Computed values

Formula; Space group; Functional; Calculated E_g [eV]
ordered KIn0.5Ga0.5F3; R-3; HSE; 4.53
Al5O6(BO3); Cmc21; HSE; 6.79